Calculated properties

## LaNiC$_2$ in Amm2
DFT-r2SCAN results
imaginary part of the interband dielectric function at 0.5 eV: 3.0
imaginary part of the interband dielectric function at 0.75 eV: 4.2
imaginary part of the interband dielectric function at 1 eV: 6.8
imaginary part of the interband dielectric function at 1.25 eV: 9.6
imaginary part of the interband dielectric function at 1.5 eV: 14
imaginary part of the interband dielectric function at 2 eV: 11

## MnGaCr$_4$S$_8$ in F$\bar{4}$3m
DFT-r2SCAN results
logarithmic volume derivative of the magnetic moment: 0.49
bulk modulus B: 86.0 GPa

## Ag6I5Cl in P3m1
r2SCAN+rVV10 results
formation energy: -0.31 eV/atom

## Y6NiAs2 in P-62m
DFT-r2SCAN results
volume magnetization μ$_{0M}$: 0.24 T
spin polarisation at the Fermi level: 56 %

## HgInSCl in R3m
r2SCAN+rVV10 results
average electron effective mass: 0.47 m_e

## Au5InGe in P4/mmm
DFT-r2SCAN results
electronic density of states at the Fermi level N(E$_F$): 0.31 per eV per atom

## C$_{18}$H$_{26}$K$_2$N$_2$O$_4$S$_4$ in P$\bar{1}$
DFT-HSE06 results
calculated energy gap: 3.85 eV

## Pd$_4$Pt$_5$Cu in P4/mmm
DFT-r2SCAN results
imaginary part of the interband dielectric function at 0.5 eV: 108
imaginary part of the interband dielectric function at 0.75 eV: 65
imaginary part of the interband dielectric function at 1 eV: 48
imaginary part of the interband dielectric function at 1.25 eV: 37
imaginary part of the interband dielectric function at 1.5 eV: 30
imaginary part of the interband dielectric function at 2 eV: 19

## La6CoRh2Ir in R3
DFT-r2SCAN results
calculated energy gap: 0.00 eV

## LaPdAl$_4$Ge$_2$ in R$\bar{3}$m
DFT-r2SCAN results
size of the Pd NMR quadrupolar coupling C$_Q$: 28.2 MHz
frequency of the uppermost Pd NQR line: 8.45 MHz
EFG tensor eigenvalue V$_{zz}$ for Ge: -2.50 ×10²¹ V/m²
η$_Q$(Ge): 0.00
size of the Ge NMR quadrupolar coupling C$_Q$: 11.9 MHz
frequency of the uppermost Ge NQR line: 1.98 MHz

## KGa(SeO$_4$)$_2$ in C2/m
DFT-r2SCAN results
distance between the nearest selenium and oxygen atoms: 1.61 angstrom
distance between the nearest gallium and oxygen atoms: 1.94 angstrom
distance between the nearest potassium and oxygen atoms: 2.81 angstrom

## HfZr$_2$Fe in C2/m
DFT-r2SCAN results
Hf 5d projected DOS at the Fermi level (states/eV per Hf atom): 0.83
Zr 4d projected DOS at the Fermi level (states/eV per Zr atom): 0.79
Fe 3d projected DOS at the Fermi level (states/eV per Fe atom): 0.58

## Sc$_6$Mn$_2$Sn in Immm
DFT-r2SCAN results
formation energy: -0.21 eV/atom

## LaPd$_2$Cu in R$\bar{3}$m
DFT-r2SCAN results
lanthanum 5d occupation number per atom: 2.0
occupied La 5d band center relative to the Fermi level: -2.52 eV
lanthanum 4f occupation number per atom: 0.2
occupied La 4f band center relative to the Fermi level: -2.36 eV
palladium 4d occupation number per atom: 9.3
occupied Pd 4d band center relative to the Fermi level: -3.09 eV

## KBaHI2 in P4/nmm
r2SCAN+rVV10 results
calculated smallest valence-to-conduction band separation at the same k-point: 3.52 eV
calculated E$_{gap}$ with SO coupling: 3.43 eV

## Ba$_2$MgO$_2$Cl$_2$ in I4/mmm
DFT-r2SCAN results
hole effective mass in the ab plane: 1.6 m_e

## Ti$_3$Ni$_2$Rh in P2/m
DFT-r2SCAN results
mean Bader charge on titanium atoms: 1.35 e
mean Bader charge on nickel atoms: -1.25 e
mean Bader charge on rhodium atoms: -1.55 e

## Ru$_2$PdGa$_4$ in I4/mmm
DFT-r2SCAN results
formation energy: -0.41 eV/atom

## CaCeAg2Cl8 in P2/m
r2SCAN+rVV10 results
Cl 3p-band center vs. VBM (occupied states): -2.82 eV

## Ba$_2$BiScS$_5$ in Cmc2$_1$
r2SCAN+rVV10 results
formation energy: -1.80 eV/atom

## Y$_6$Ru$_2$Cu in Immm
DFT-r2SCAN results
formation energy: -0.23 eV/atom

## Ca$_2$AuAs in Fm$\bar{3}$m
DFT-r2SCAN results
calculated smallest valence-to-conduction band separation at the same k-point: 0.54 eV
calculated E$_{gap}$ with SO coupling: 0.21 eV

## NaLi$_2$SbCl$_6$ in R3
r2SCAN shifted to the HSE06 gap results
direct absorption onset at α = 1 μm⁻¹: 4.41 eV
calculated absorption threshold measured from the band-gap energy: 0.01 eV
direct absorption onset at α = 10 μm⁻¹: 4.56 eV
direct-transition absorption coefficient α(589 nm): 0.00 per μm
theoretical maximum power conversion efficiency of a 0.5 μm thick solar cell from direct absorption: 0.0 %

## Hf$_3$Fe$_8$In in R3m
DFT-r2SCAN results
volume magnetization μ$_{0M}$: 1.05 T
spin polarisation at the Fermi level: -26 %